Calculated properties

According to HSE, ZnSnSbAs [Cc] has a computed band gap Eg of 0.51 eV.
According to r²SCAN+U, NaCeCu₂F₈ (sodium cerium copper fluoride) [#97] has a computed band gap Eg of 0.11 eV.
According to HSE, As2 O8 Sc1 Y1 [#119] has a computed band gap Eg of 5.94 eV.
According to HSE, MgGaAlO₄ (magnesium gallium aluminum oxide) [#91] has a computed band gap Eg of 5.90 eV.
At the HSE level, Co2Rh4GaAl [P4/mmm] shows a computed band gap Eg of 0.00 eV.
At the HSE level, PbTcBr₆ (lead technetium bromide) [#12] shows a computed band gap Eg of 2.33 eV.
At the HSE level, Sr2PtSbO6 [C2/m] shows a computed band gap Eg of 1.78 eV.
According to HSE, TaNbSe₃ (tantalum niobium selenide) [#11] has a computed band gap Eg of 0.00 eV.
According to r²SCAN, La₂FePdN (lanthanum iron palladium nitride) [#123] has a computed band gap Eg of 0.00 eV.
According to HSE, the Fe-Ni-Pd compound FeNiPd₁₄ [#38] has a computed band gap Eg of 0.00 eV.
At the HSE level, Cs₂RbIrBr₆ (cesium rubidium iridium bromide) [#225] shows a computed band gap Eg of 3.15 eV.
According to HSE, SrCa₂Ti₂O₇ (strontium calcium titanium oxide) [#136] has a computed band gap Eg of 3.57 eV.
According to HSE, Bi₄SnS₇ (bismuth tin sulfide) [#8] has a computed band gap Eg of 0.74 eV.
At the r²SCAN level, Sc11Ir4In9 [Cmmm] shows a computed band gap Eg of 0.00 eV.
At the HSE level, FeIr2 [Cmcm] shows a computed band gap Eg of 0.00 eV.
According to HSE, Cs2VI4Br2 [P-1] has a computed band gap Eg of 1.04 eV.